Q: What does r2SCAN+rVV10 give for monoclinic YTl5Cl8 [C2]?
A: The average atomic basin volume of thallium from Bader analysis is 31.0 Å³, the average atomic basin volume of yttrium from Bader analysis is 14.4 Å³ and the average atomic basin volume of chlorine from Bader analysis is 30.3 Å³.

Q: What does DFT-r2SCAN give for YbGeF7 [P21]?
A: The average atomic basin volume of ytterbium from Bader analysis is 11.6 Å³, the average atomic basin volume of germanium from Bader analysis is 5.4 Å³ and the average atomic basin volume of fluorine from Bader analysis is 13.8 Å³.